We ran PBEsol on Ti2NbAl5 (space group I4/mmm) (remark: without LO-TO splitting) and found that its maximum zone-center phonon frequency (no LO-TO splitting) is 340 1/cm.